Simulation summary

Q: What does HSE06 give for an In₂NAs(110) slab (No. 26) (slab thickness = 6.7 Å)?
A: The calculated smallest direct gap is 1.536 eV.

Task: estimate the HSE06 result for a CaRuAsF(100) slab (No. 129) (slab thickness = 4.0 Å).
Answer: calculated smallest direct gap 0.869 eV

Task: estimate the PBEsol result for a PbSn₄S₅(100) slab (No. 79) (slab thickness = 9.1 Å).
Answer: calculated smallest direct gap 0.727 eV

Q: What does r2SCAN give for a Mg₂ZnS₂Se(100) slab (No. 36) (slab thickness = 11.9 Å)?
A: The calculated smallest direct gap is 3.421 eV.